Calculated properties

fcc Ir(111) / 1 atomic plane of bcc Ta(110) / fcc Ir(111) junction, layers named in order from the bottom, domain matching 6:5:6 in surface cells, strain within 0.9%, close-packed rows offset in azimuth by 19° then 19° relative to the preceding layer, two leads crystallographically aligned | r2SCAN (remark: an idealized interface) | interlayer spacing (between the Ta and the upper Ir) 2.28 Å | shortest Ta-Ir distance (between the Ta and the upper Ir) 2.54 Å
junction with 4 atomic layers of bcc W(110) sandwiched between two bcc Mo(110) electrodes, listed bottom to top, strain ≤ 0.4%, close-packed rows parallel | r2SCAN (remark: an idealized interface) | interlayer spacing (between the lower Mo and the W) 2.24 Å | shortest Mo-W distance (between the lower Mo and the W) 2.74 Å